DFT results

Within r2SCAN on HSE06 geometries, the Al-N pair (Al_Si–N_O) in α-quartz silicon dioxide (charge 0, spin 1, about C1 symmetry, nucleus: O with 1 Si at 1.59 Å and 1 Al at 1.70 Å, 2.71 Å from the atom with the most spin) (remark: in a test radical the isotropic part was over 25% off the all-electron value) is found to have an isotropic ¹⁷O hyperfine coupling a of -9.02 MHz and an axial ¹⁷O hyperfine coupling b (A∥ = a + 2b) of -5.55 MHz.